Computed values

formula; space group; case; functional; median MFP of heat-carrying phonons [nm]; κ-weighted median phonon speed [km/s]; median heat-carrier lifetime [ps]
Ba2TeSe5; Cm; at 300 K; r²SCAN+rVV10; 16; 1.8; 7.8
Ca2OTe; P4/nmm; at 600 K; r2SCAN; 6.0; 2.4; 2.6
CsSc5S8; C2/m; at 600 K; r2SCAN; 4.3; 2.3; 1.8
Na3AlAs2; Ibam, #72; at 300 K; r2SCAN; 5.4; 2.0; 3.1
In2AsP; I-42d, #122; at 300 K; r²SCAN+rVV10; 830; 2.4; 380
AgTeO4; P21/c, #14; at 600 K; r2SCAN; 22; 2.8; 7.9
K2Zn2Be2Si3O11; Imma, #74; at 600 K; r2SCAN; 10; 3.3; 3.2
RhBO3; R-3c, #167; at 600 K; r2SCAN; 67; 4.5; 13
AgAlTe2; I-42d; at 300 K; r²SCAN+rVV10; 48; 1.6; 26
Gd2Ge2O7; P41212, #92; at 300 K; r2SCAN; 32; 2.3; 12
BiCuO3; Pnma, #62; at 600 K; r2SCAN; 13; 2.0; 7.0
zircon-type HoAsO4; -; at 300 K; r2SCAN; 52; 3.1; 16
Mo6Co7 μ phase; -; at 600 K; r2SCAN; 13; 2.5; 5.1
Ba2CaCr2O6; I4/mmm, #139; at 300 K; r²SCAN+U; 26; 2.8; 9.1
CuAsO4; C2/m, #12; at 300 K; r²SCAN+rVV10; 60; 4.6; 11
Ga2SeS; P-3m1; at 300 K; r²SCAN+rVV10; 98; 2.3; 34
vysotskite (PdS); -; at 600 K; r2SCAN; 68; 2.5; 25
Hg2CdZnS4; I-42m, #121; at 300 K; r2SCAN; 8.4; 1.5; 5.5
Ru7B3; P63mc; at 600 K; r2SCAN; 8.6; 3.0; 2.9
epsilon-Fe2N-type W2C; -; at 300 K; r2SCAN; 40; 2.0; 27
Sr6P3N; R-3, #148; at 600 K; r²SCAN+rVV10; 19; 2.0; 8.3
CaCu(SeO3)2; C2/c, #15; at 600 K; r2SCAN; 5.6; 2.3; 2.5
ZnAl10O16; R3m, #160; at 600 K; r2SCAN; 39; 5.0; 7.1
BaPr2MnS5; I4/mcm, #140; at 300 K; r2SCAN; 14; 2.3; 5.9